When Sc4CuZn2Al (R-3m) is calculated with DFT (r2SCAN), the ⟨V_Bader⟩(Sc) is 12.2 Å³, the ⟨V_Bader⟩(Cu) is 24.4 Å³, the ⟨V_Bader⟩(Zn) is 23.7 Å³ and the ⟨V_Bader⟩(Al) is 25.9 Å³.
We ran DFT (r2SCAN) on Sm2Pd2Pb (P4/mbm) and found that its ⟨V_Bader⟩(Sm) is 18.9 Å³, its ⟨V_Bader⟩(Pd) is 24.0 Å³ and its ⟨V_Bader⟩(Pb) is 31.0 Å³.
We ran r2SCAN+rVV10 on Cs6H5F (C2/m) and found that its ⟨V_Bader⟩(Cs) is 40.9 Å³, its ⟨V_Bader⟩(H) is 19.2 Å³ and its ⟨V_Bader⟩(F) is 18.4 Å³.
When WPt (Amm2) is calculated with DFT (r2SCAN), the ⟨V_Bader⟩(W) is 13.8 Å³ and the ⟨V_Bader⟩(Pt) is 16.9 Å³.
We ran DFT (r2SCAN) on NbPd6Sn (P4/mmm) and found that its ⟨V_Bader⟩(Nb) is 12.7 Å³, its ⟨V_Bader⟩(Pd) is 16.1 Å³ and its ⟨V_Bader⟩(Sn) is 16.2 Å³.
When BaSc2S4 (Cmcm) is calculated with DFT (r2SCAN), the ⟨V_Bader⟩(Ba) is 24.7 Å³, the ⟨V_Bader⟩(Sc) is 10.4 Å³ and the ⟨V_Bader⟩(S) is 28.6 Å³.
We ran DFT (r2SCAN) on BiNiSe (P2_13) and found that its ⟨V_Bader⟩(Bi) is 24.1 Å³, its ⟨V_Bader⟩(Ni) is 13.1 Å³ and its ⟨V_Bader⟩(Se) is 23.0 Å³.
When Cs2SnTe3O12 (R-3m) is calculated with DFT (r2SCAN), the ⟨V_Bader⟩(Cs) is 33.8 Å³, the ⟨V_Bader⟩(Sn) is 9.7 Å³, the ⟨V_Bader⟩(Te) is 8.4 Å³ and the ⟨V_Bader⟩(O) is 14.0 Å³.